* gaseous Mn(OH)(acac), name: (acetylacetonato)(hydroxo)manganese: ωB97M-V//ωB97X-D3(BJ) (remark: not checked against measurements; spin-contaminated) vertical electron affinity 0.06 eV, adiabatic electron affinity 0.39 eV, anion vertical detachment energy 0.69 eV